DFT results

## monoclinic ZrO2, Y dopant on a Zr site (Y_Zr), net spin 1 μB at charge 0 and 0 μB at charge -1
HSE06 results
remark: the same atoms are lower as another defect; such values missed their lab check
effective phonon energy at charge 0, 0/-1 configuration coordinate: 31 meV
lattice relaxation energy in charge state -1, starting from the relaxed structure of charge state 0: 1.28 eV
Huang–Rhys S of the final charge state -1 after a vertical transition at the geometry of charge state 0: 31
effective phonon energy at charge -1, 0/-1 configuration coordinate: 36 meV
FWHM at 0 K of the luminescence from electron capture by a centre of charge 0: 0.57 eV

## InGaZnO4 in P2/m, #10, Sn-Zn pair (Sn_Ga–Zn_Ga), with its cations ordered, net spin 1 μB at charge +1 and 0 μB at charge 0
HISS results
remark: such values missed their lab check
effective phonon energy at charge +1, +1/0 configuration coordinate: 27 meV
lattice relaxation energy in charge state 0, starting from the relaxed structure of charge state +1: 1.39 eV
Huang–Rhys S of the final charge state 0 after a vertical transition at the geometry of charge state +1: 41
effective phonon energy at charge 0, +1/0 configuration coordinate: 30 meV
FWHM at 0 K of the luminescence from electron capture by a centre of charge +1: 0.53 eV

## quartz (SiO2) in P3_221, #154, vacancy-H pair (V_Si–H_i), net spin 2 μB at charge +1 and 1 μB at charge 0
r2SCAN results
remark: one vibration describes it poorly; such values missed their lab check
effective phonon energy at charge +1, +1/0 configuration coordinate: 52 meV
Huang–Rhys S of the final charge state 0 after a vertical transition at the geometry of charge state +1: 65
effective phonon energy at charge 0, +1/0 configuration coordinate: 60 meV
FWHM at 0 K of the luminescence from electron capture by a centre of charge +1: 0.51 eV

## monoclinic HfO2 in P21/c, Sr on Hf's site next to a vacancy of O, on the O site with 3 Hf neighbours at a mean 2.08 Å, net spin 1 μB at charge +1 and 0 μB at charge 0
HISS results
remark: one charge is never the lowest (negative U); such values missed their lab check
effective phonon energy at charge +1, +1/0 configuration coordinate: 28 meV
lattice relaxation energy in charge state 0, starting from the relaxed structure of charge state +1: 1.49 eV
Huang–Rhys S of the final charge state 0 after a vertical transition at the geometry of charge state +1: 44
effective phonon energy at charge 0, +1/0 configuration coordinate: 30 meV
FWHM at 0 K of the luminescence from electron capture by a centre of charge +1: 0.56 eV